According to PBE0, Ga4TeSeS2 (space group P3m1) (remark: doubtful: it includes the strain energy of another functional's geometry) has a mixing energy relative to Ga2SeS and Ga2TeS in the P-6m2 structure of 9.438 meV per atom.